Calculated properties

rhombohedral Sn$_2$Mg (R$\bar{3}$m, No. 166) by hybrid DFT (HSE06) (remark: doubtful: it includes the strain energy of another functional's geometry) -> ΔH$_f$ -0.03 eV/atom
orthorhombic AuKS (Pnma, No. 62) by PET-MAD-S 1.6 (machine-learned potential) -> ΔH$_f$ -0.89 eV/atom
monoclinic SrS$_4$ (P2/m, No. 10) by TM -> ΔH$_f$ -0.80 eV/atom
monoclinic Zn$_4$MgO$_5$ (C2/m, No. 12) by DFT (r2SCAN) -> ΔH$_f$ -1.82 eV/atom